First-principles data

- Ti6InGe (No. 187): LDA average DOS within approximately ±0.2 eV of the Fermi level 0.825 states/eV per atom
- Rh2CoAl3 (No. 123): HSE06 calculated electronic band gap 0.00 eV
- NaHS (sodium hydrosulfide) (No. 87), (001) biaxial strain, ε = +1.2%: LDA V/N 16.0 A^3/atom
- LaMo2C2 (No. 139): r2SCAN theoretical density 7.766 g/cm3, average nearest-neighbor distance ⟨dNN⟩ 2.387 Å, average distance from Mo to its 4 nearest neighbors 2.231 Å
- LaY4Ta2O12 (No. 8): r2SCAN average distance from La to its 6 nearest neighbors 2.437 Å, average distance from Y to its 6 nearest neighbors 2.336 Å
- LiCu3 (No. 221): PBEsol average DOS within approximately ±0.4 eV of the Fermi level 0.299 states/eV per atom
- Lu3SeP2 (Immm): LDA V/N 20.2 A^3/atom
- Ga4SnO8 (No. 12): r2SCAN static k value 9.7
- Rb2YScSeS3 (Pm): PBEsol K0 47 GPa
- CSe (No. 62), under 0.5 GPa: r²SCAN+D3(BJ) lowest zone-center optical phonon frequency (negative if imaginary) -29.01 cm⁻¹
- YSc2InN4 (Pmmm): r2SCAN (remark: doubtful) directionally averaged hole effective mass (harmonic mean) 0.588 m0
- Y2CuO2 (No. 139): HSE06 V/N 17.8 A^3/atom